DFT results

[DFT-r2SCAN] Bi3Sb2Te2 (C2/m), (100) surface, 21.6 Å film: density of states N(E) averaged over approximately EF ± 0.2 eV = 0.301 states/eV per atom
[DFT-HSE06] InGa4AlSb6 (Pm), neutral Ga vacancy (site 3 of 4), 24-atom cell, from the pure elements (remark: doubtful: it includes the strain energy of another functional's geometry): energy of formation = 2.98 eV
[HSE12s] Cu3Au-type VIr₃, (311) face, film thickness 6.9 Å (remark: doubtful: it includes the strain energy of another functional's geometry): surface energy per unit area = 3.67 J m-2
[DFT-PBEsol] cubic Ni₂In₃Sn (Pn-3m, cubic): bulk modulus B = 95 GPa
[DFT-PBEsol] trigonal MgYCuP₂ (P3m1, trigonal), In atom occupying a Mg lattice site (In_Mg), site fraction 1/9: calculated E_gap (HOMO-LUMO) = 0.000 eV
[DFT-PBEsol] PbZrF₆, (110) thin film, thickness of about 9 Å, with substitution of the outermost F by H: ionization energy = 6.00 eV
[DFT-r2SCAN] hexagonal perovskite Ba₅Nb₄O₁₅, Zr atom occupying a Nb lattice site (Zr_Nb) (3-fold site), site fraction 1/4: lattice parameter along the a axis = 5.829 angstrom, c = 11.95 angstrom, average bond length at the dopant site (3 nearest neighbors) = 1.993 angstrom, per-atom volume change ΔV/V0 = 1.824 %
[DFT-r2SCAN] tetragonal CaNiCN (P4/nmm, tetragonal), O atom occupying a N lattice site (O_N), site fraction 1/8: energy of substitution = -1.99 eV
[DFT-PBEsol] TiV₅, (110) thin film, roughly 14 Å in thickness, a {211} face of the cubic parent, outermost vanadium substituted with chromium: workfunction = 4.38 eV
[DFT-HSE06] NiZnGeO4 (Cmcm), F substituting for O (3-fold site), 12.5% F (remark: not the ground state): calculated largest spacing between adjacent energy levels near the Fermi level = 0.957 eV, calculated E_gap (HOMO-LUMO) = 0.466 eV, net spin magnetization integrated over the cell = 3 μB, maximum spin magnetic moment on a single atom = 1.759 μB
[DFT-r2SCAN] monoclinic Mg₃Pb₄Se₇ (C2/m, monoclinic), (110) face, film thickness 8.0 Å: E_vac − E_CBM = 3.04 eV
[DFT-PBEsol] trigonal AcCuTeO₆ (P312, trigonal), (11-20) face, film thickness 5.2 Å: ionization energy = 6.51 eV